Computed values

Task: estimate the r2SCAN meta-GGA result for Fe₃Co₂Pt₄ in C2/m.
Answer: density of electronic states g(E) within roughly 0.4 eV on either side of the Fermi level 0.531 states/eV per atom, degree of spin polarisation around EF -47.07 % and largest local magnetic moment (spin contribution) 3.318 Bohr magnetons

Task: estimate the rSCAN result for Sr₄CaB₃PN₅ in Pm (far pair).
Answer: density of electronic states g(E) within roughly 0.4 eV on either side of the Fermi level 0.052 states/eV per atom